Simulation summary

When a thin film exposing the (100) face of CaFeNiAs2 (t ≈ 8 Å, outermost As atoms replaced with P) is calculated with DFT (PBEsol), the work function is 4.30 eV. When a thin film exposing the (001) face of CmAs (slab thickness of about 12 Å) is calculated with DFT (PBEsol), the calculated band gap is 0.00 eV. We ran MACE-MPA-0 (machine-learned potential) on orthorhombic TiVNi2Si2Ge2 (Fmmm) (remark: doubtful: it relaxed to a cell whose proportions differ from the given one's by over 8%) and found that its volume is 13.0 Å³ per atom. When a neutral native Rb interstitial (Rb_i) in tetragonal RbCl2 (I4/mmm) (cell size N_atoms = 30) is calculated with DD-RSH-CAM (remark: doubtful), the calculated widest gap near the Fermi level is 1.618 eV and the calculated gap between filled and empty levels is 1.155 eV. When tetragonal ZrTiAg (I4mm) is calculated with DFT (PBEsol), the formation energy is -0.09 eV per atom. We ran DFT (r2SCAN) on the (11-20) rhombohedral KCrSeTe surface (R3m) (film 7.9 angstroms in thickness) and found that its surface energy is 0.47 J/m². We ran DFT (LDA) on a neutral In-on-W antisite defect (InW) in tetragonal Ti4WIn3 (P4/mmm) (cell size N_atoms = 32) and found that its density of states within about 0.4 eV of the Fermi level is 0.827 states/eV per atom. We ran hybrid DFT (HSE06) on the (010) monoclinic Rb2TiBr4I2 surface (C2/m) (film 7.5 angstroms in thickness) and found that its electron affinity is 4.33 eV. We ran r2SCAN+D3(BJ) on a Te substitutional on Cl (TeCl) in rhombohedral yttrium oxychloride (on 1 of 8 sublattice sites) (remark: doubtful: differences from other cells or methods may come from unequal k-meshes, smearings or other settings) and found that its largest spin moment on one atom is 0.661 μB. When a neutral La monovacancy (VLa) in tetragonal La2RuPt3As4 (P-4m2) (relative to the pure elements, supercell of 30 atoms) is calculated with r2SCAN+SOC (remark: doubtful: it includes the strain energy of another functional's geometry), the formation energy is 4.47 eV. When orthorhombic ScZrTiNbC4 (Imma) is calculated with hybrid DFT (HSE06), the calculated band gap is 0.00 eV. When a (100)-oriented surface of orthorhombic GeS2 (germanium disulfide) (Fdd2) (film 9.2 angstroms in thickness) is calculated with BEEF-vdW, the electron affinity is 4.22 eV. When ScSb3Se4Te2 (Cm) is calculated with PET-OMat-S+D3(BJ) (machine-learned potential), the lowest optical phonon at the zone centre (negative if imaginary) is 41.40 cm⁻¹. We ran AM05 on Nb2O5 (C2/m) (remark: doubtful: a label or description may not fit the structure that was computed) and found that its bulk modulus is 69 GPa. When the (10-11) rhombohedral Pd3Zn2Al2 surface (R-3m) (film 10.8 angstroms in thickness) is calculated with DFT (PBEsol), the surface energy is 1.66 J/m². When monoclinic Nb4Rh4As3P (Pm) is calculated with DFT (r2SCAN), the volume is 15.1 Å³ per atom.